Calculated properties

With rev-vdW-DF2//r²SCAN+rVV10, we obtain for the etch step O2(g) → 2 O (each on 3 Ta) (O2 breaking its O-O bond) on θ-TaN(0001) with Ta as the outermost layer, clean (0.89 nm² supercell) (remark: not checked against measurements; its electronic state is in doubt; the surface is metastable, as it has a lower form) a reaction energy (from the separated reactants to the product) of -11.05 eV.

Calculations on the reaction Hf(NH2)CpCl* → HfCpCl* + NH2* on Hf/N-terminated HfN(100) with harmonic transition-state theory on rev-vdW-DF2 (remark: this method missed its lab check on barriers) yield a log10 of the forward rate constant in s⁻¹ (200 °C) of 2.2, a log10 of the forward rate constant in s⁻¹ (300 °C) of 4.0, a log10 of the forward rate constant in s⁻¹ (400 °C) of 5.3 and a log10 of the backward rate constant in s⁻¹ (300 °C, per site at unit coverages) of 9.6.

With TASK on r²SCAN geometries, we obtain for bismuth-doped diamond (Fd-3m, 3.12% of C sites substituted, 5.5×10²¹ cm⁻³) (periodic neutral impurities, r2SCAN lattice of the undoped host, spin-orbit coupling neglected) (remark: not checked against measurements; its carriers are neither clearly free nor bound) a shift on doping of the lowest level into which the valence band edge splits of -1.799 eV, a spectral weight of the lowest level into which the valence band edge splits of 22 %, a shift on doping of the second-lowest level into which the valence band edge splits of 0.555 eV and a spectral weight of the second-lowest level into which the valence band edge splits of 67 %.

Calculations on a Zn atom (bonded to 4 O; 2.53 Å from the defect) at interstitial H (charge -1; as a hydroxyl; nearest metals Zn at 2.5 Å, In at 2.8 Å, In at 3.0 Å, In at 3.1 Å and Zn at 3.2 Å) in amorphous multicomponent oxide with In, Ga and Zn cations in a mole ratio of 2:1:2 with r²SCAN (remark: not checked against measurements; a learned potential made the glass; metals trap two of the electrons, and in HSE06 such forms are almost never as stable as charge +1; without the cell's charged background, about 0.2 eV higher per unit of positive charge; with the core hole its sign may differ) yield an initial-state Zn 1s binding-energy shift (relative to its element's mean in the defect-free film) of 0.08 eV and an initial-state Zn 1s binding-energy shift (relative to the same atom without the defect) of -0.44 eV.

Calculations on the band of the C-H stretch of CH3 bonded to N (the lower in wavenumber of 2 such; 3 modes per cell) at the reacting site after the step N-H* + Hf(NMe2)4 → N-Hf(NMe2)3* + HNMe2 on (10-10) face of beta-Si3N4 carrying 4.5 NH2 sites and 4.5 NH sites per nm² (1.3 nm² surface cell) with rev-vdW-DF2 (remark: such values missed their lab check in r2SCAN+rVV10; the product may have lower forms) yield a harmonic wavenumber (intensity-weighted mean) of 2808 cm-1.

With r²SCAN, we obtain for H diffusion along the symmetric tilt grain boundary of hcp Ru with boundary plane (10-12) and tilt axis [1-210] (remark: this method missed its lab check) an energy of the substitutional H above the most stable state of H there of 1.22 eV and an energy of the interstitial H above the most stable state of H there of 0.00 eV.

With RPBE//rev-vdW-DF2, we obtain for WO2 adsorbed on the O-precovered (12.1 nm⁻²), Si-terminated (112) surface of tetragonal WSi2 (supercell area of 1.24 nm²) (remark: the same calculation in rev-vdW-DF2 missed its lab check on clean surfaces; the surface itself rearranges; the layer rearranges into a higher form than its reference, and a lower one may exist; an adsorbed state may be short-lived; may include a further rebuilding of the surface) an adsorption energy (negative if bound) of -3.65 eV.

Calculations on an Zn atom dissolved interstitially in amorphous SrTiO3 (charge state 0, ground-state site in each structural model, averaged over models) with PBEsol on r²SCAN geometries (remark: not checked against measurements; a learned potential made the glass) yield a solution energy (against bulk Zn) of 1.57 eV and a solution energy (against a free Zn atom) of -0.01 eV.

Calculations on an O atom (bonded to 3 Ga at 1.84 to 1.93 Å) in amorphous Ga-Zn oxide (Ga:Zn = 2:1) (defect-free, quenched sample 6) with r²SCAN (remark: such values missed their lab check; a learned potential made the glass) yield a quadrupole coupling C_Q of ¹⁷O of 5.56 MHz and a field-gradient asymmetry η of 0.39.

With HSE, we obtain for a Ga vacancy with added H near the interface of pseudomorphic Al0.25Ga0.75N on GaN(0001) (4.2 Å into the Al0.25Ga0.75N from interface 1, the Ga face, (0001), of GaN against Al0.25Ga0.75N) (remark: one site in one model; not checked against measurements) a passivation reaction energy (negative if exothermic) exchanging atoms with H2 molecules (Fermi level at mid-gap of GaN) of -2.68 eV.

With r²SCAN on HSE06 geometries, we obtain for Re at the Si position in 4H-SiC (P63mc) (4H polytype, charge +2, spin 1/2, on the quasi-cubic site of Si, about C1 symmetry, nucleus: Si with 4 C at 1.86 to 1.92 Å, 3.15 Å from the atom with the most spin, mean of 2 alike) (remark: the isotropic part lacks core polarization) an isotropic ²⁹Si hyperfine coupling a of -27.7 MHz and an axial ²⁹Si hyperfine coupling b (A∥ = a + 2b) of -2.74 MHz.

With PBEsol on HSE06 geometries, we obtain for a complex of interstitial Li and C at the O position in monoclinic HfO2 (charge 0, spin 1/2, on the O site with 4 Hf at a mean 2.20 Å, about C1 symmetry, nucleus: C with 1 Li at 2.09 Å and 4 Hf at 2.17 to 2.31 Å, part of the defect and with the most spin) an isotropic ¹³C hyperfine coupling a of 35.0 MHz, an axial ¹³C hyperfine coupling b (A∥ = a + 2b) of 53.4 MHz and a net spin on the atom (in its Voronoi cell) of 0.639 electrons.

Calculations on 5-atom Fe cluster on clean Si(100), p(2×2) asymmetric-dimer reconstruction (most favorable adsorption geometry found, cluster unreacted with the surface) with r²SCAN+rVV10 (remark: this method missed its lab check; an atom lies within the surface; includes the cost of raising sunken adatoms to the surface; the intact adatom is only metastable; rests on an intact structure that is metastable against reacting with the surface; the flat form isn't level) yield a binding energy per atom against isolated adatoms (positive if bound) of 0.38 eV.

With ωB97M-V/SMD//B3LYP-D4 with 12 explicit outer waters, we obtain for the monocation [PtI(H2O)3]⁺ in water solution (singlet, square-planar structure) a total intrinsic atomic orbital charge on the outer waters of 0.50 e.

With RPBE, we obtain for diffusion of the interstitial C in bulk tetragonal MoSi2 (remark: the same calculation in r2SCAN missed its lab check) a migration barrier of 0.36 eV.

With HSE, we obtain for interstitial Ni in C-type Y2O3 (minimum-energy geometry along the jump path) (remark: not checked against measurements) a relaxation volume (charge 0) of 11.5 Å³.